DFT results

Compound	Symmetry	Theory	Result
K₂LiEuCl₆	Fm-3m, #225	r2SCAN+rVV10	volume 27 Å³/atom
URhGa	P-62m	DFT (r2SCAN)	electrons per atom (filled shells, Ga 4s) 1.0; band centre from the Fermi level (filled shells, Ga 4s) -6.57 eV; electrons per atom (filled shells, Ga 4p) 1.9; band centre from the Fermi level (filled shells, Ga 4p) -2.73 eV